First-principles data

At the BEEF-vdW level, Sc substituting for Ru in Ru2B3 (P63/mmc) (1 in 16) shows a substitutional energy of 1.18 eV.

At the PET-OMAD-S (machine-learned potential) level, ordered Sr1.5Ca1.5V2O7 (Cmmm, #65) shows a shear modulus (VRH average) of 89.77 GPa, an E_Hill of 228.0 GPa, a maximum zone-centre vibrational frequency of the computational cell of 780.2 1/cm, a Poisson's ratio (Hill) of 0.270, a longitudinal sound velocity vl (polycrystalline) of 7.685 km s⁻¹ and a transverse wave speed cT in a polycrystalline solid of 4.313 km s⁻¹.

At the HSE06 level, MgZn5Sc3As6 (R3) shows a density of states N(E) averaged over approximately EF ± 0.4 eV of 0.358 states/eV per atom.

According to HSE06, a neutral Cu antisite on the Rh site (Cu_Rh) in Rh-Cu-Al compound Rh2CuAl8 (C2/m, #12) (33-atom cell) has a density of states N(E) averaged over approximately EF ± 0.4 eV of 0.221 states/eV per atom.